According to CAM-B3LYP, CaF₆VZn [P312] (remark: without LO-TO splitting) has a highest optical phonon frequency at Γ of 453 cm-1.